Simulation summary

| Crystal | System | Functional | Lowest Wiberg bond order from Ga to the ligand's amine N | Highest Wiberg bond order from Ga to the ligand's amine N | Lowest Wiberg bond order from Ga to water | Highest Wiberg bond order from Ga to water |
|---|---|---|---|---|---|---|
| aqueous [Ga(C4H13N3)(H2O)3]³⁺ | octahedral, singlet, ligand bound by 3 amine N; ligand, in any protonation state: diethylenetriamine | ωB97M-V/SMD//B3LYP-D4 with no outer waters | 0.43 | 0.46 | 0.37 | 0.39 |